Simulation summary

[rev-vdW-DF2] rocksalt scandium mononitride, neutral vacant Sc site (Va_Sc), 32-atom cell (remark: doubtful: a missing or small moment may come from starting with too little spin, or none): density of electronic states g(E) within roughly 0.4 eV on either side of the Fermi level = 0.266 states/eV per atom